DFT results

Q: What does r2SCAN give for GeTiO3 (Pm-3m)?
A: The compression modulus is 200 GPa.